First-principles data

LaCu5 (F-43m), neutral H interstitial, 24-atom cell / PBEsol / near-Fermi-level density of states (DOS, window half-width ≈ 0.4 eV) 0.420 states/eV per atom
In2Al4N5As (P3m1), Pb substituting for In (site 2 of 2), 1 in 8 / MS-PBEl (remark: doubtful: it includes the strain energy of another functional's geometry) / substitutional energy 2.3 eV
Zr2AuZn (P4/mmm), (110) surface, 6.6 Å film / r2SCAN / near-Fermi-level density of states (DOS, window half-width ≈ 0.2 eV) 1.052 states/eV per atom
Ba2CaTaO6(010) surface (C2/m), slab thickness = 8.9 Å / HISS / computed band gap 0.0 eV
NiZn5 (Amm2) / mBEEF / near-Fermi-level density of states (DOS, window half-width ≈ 0.4 eV) 0.301 states/eV per atom
BaHfS3 (R-3c), (10-10) surface, 6.1 Å film / HSE06 / nearest-neighbor distance averaged over all atoms 2.521 Å / film thickness t from the outermost nuclear positions 6.613 Å / smallest interatomic separation 2.304 Å
CaRuFeP2 (I-4m2), neutral V_P, 25 atoms per supercell / PBEsol / near-Fermi-level density of states (DOS, window half-width ≈ 0.4 eV) 0.615 states/eV per atom / spin polarization P close to the Fermi level -14.52 % / net magnetic moment of the simulation cell (spin only) 2.207 μB / maximum atom-resolved spin moment 1.064 μB
CdSbSe2I(100) surface (C2/m), slab thickness = 13.5 Å / r2SCAN / EA 4.7 eV
Zn6S5Se (P31m), neutral V_Zn (site 2 of 3), 36 atoms per supercell, pure elements as reference / r2SCAN+D4 / formation energy 4.4 eV
ZrNbCN (P3m1), Ta_Zr (site 3 of 3), 1 in every 12 substituted / r2SCAN / substitutional energy 0.7 eV
Ag3Cu7 (Pmmm) / PBEsol / frequency of the lowest Γ-point optical mode (negative values denote imaginary frequencies) 58.12 cm^-1
GeBi2Se4 (R3m), sheet, thickness 1 layer / r2SCAN+rVV10 / cleavage energy 0.3 J m-2